Calculated properties

crystal & case & method & remark & result \\
\hline
α-cristobalite SiO2(101) surface with 4.9 single silanol groups per nm² & C atom (in C8H23HfN4; bonded to 3 H and N; C-N 1.45 Å; one of 2 alike) of the adsorbed product of the step O-Hf(NEtMe)3* + Me2NNH2 → O-Hf(NEtMe)2(NHNMe2)* + HNEtMe (earlier: Hf(NEtMe)4 binds at O-H and loses NEtMe as HNEtMe), adsorbed at a surface density of 0.61 × 10¹⁴ per cm² & PBEsol ΔSCF on r2SCAN+rVV10 geometries & its lab check passed, but had no case like this; the product may have lower forms & C 1s BE (vs. E_vac of the adsorbate-free surface, one-point calibration to experiment) 290.61 eV \\
bixbyite In2O3 & interstitial Cu & r2SCAN with HSE06 band edges + a hydrogenic model with r2SCAN's band mass & a lower state may be missing; less sure for a partly filled d or f shell; the host's gap may be too narrow & trap level E_t − E_v (0/+) 2.58 eV; donor ionization energy (0/+) 0.03 eV \\
Cu(111) (clean surface) & reaction [C6H13S]* + HfCl4 → Cl* + [C6H13S]HfCl3 at a full inhibitor layer of hexanethiol (bound by HexSH → C6H13S* + ½ H2; 6.1 per nm²), at a gas pressure of 10 Pa, in a 1.48 nm² simulation cell & transition-state theory on r2SCAN+rVV10 & not checked against measurements; from a constrained structure, not a true saddle; with estimated vibrations & log10 of the prefactor of the reaction from the adsorbed state in s⁻¹ at 250 °C 12.7; lg(k/s⁻¹) for the reaction starting from the adsorbed state, 250 °C -18.7 \\
a-WO3 surface (4.1 OH nm⁻²) representing the native oxide of tungsten & reaction Hf(MeCp)2Me(OMe) → Hf(MeCp)2(OMe)* + Me* (Hf(MeCp)2Me(OMe) = methoxo(methyl)bis(methylcyclopentadienyl)hafnium), supercell area of 1.46 nm² & r2SCAN+rVV10 & this method missed its lab check on barriers; a lower path may exist; one patch of a glass that a learned potential made & surface reaction barrier starting from the adsorbed state 1.34 eV; transition-state energy relative to the separated reactants -0.07 eV \\